Calculated properties

formula	space group	case	functional	result
W₃Mo₂Ru₃	Pm	-	HSE06	theoretical energy band gap 0.0 eV
MgPbZn₂Se₂S₂	Cm	at the lattice parameters of MgHgZn₂Se₂S₂	PBEsol	theoretical E_g^dir 1.270 eV
Ge7Si6C3	R3m	-	rSCAN	theoretical energy band gap 0.0 eV
Fe₆Co₂Pt₃Ni	Amm2	-	SevenNet-l3i5 (machine-learned potential)	V/N 13 Å3/atom